According to PBEsol+SOC, the (010) surface of VNiSi (Pnma) (3.5 Å film) has a net magnetic moment μ of 0.3 μB/atom. At the rVV10 level, tetragonal Mg2BaGe2(100) surface (I4/mmm, tetragonal) (4.6-Å-thick slab) shows a WF of 3.1 eV. At the r²SCAN+rVV10 level, a Va_Pt× center (5-fold site) in tetragonal Al4NiPt3La2 (P-4m2, tetragonal) (30-atom supercell) shows a density of electronic states g(E) within roughly 0.4 eV on either side of the Fermi level of 0.689 states/eV per atom. At the r²SCAN+rVV10 level, a two-dimensional (2D) nanosheet of rhombohedral HfSeH2 (R-3m, rhombohedral) (number of layers: 2) shows a valence band maximum below the vacuum level of 5.8 eV.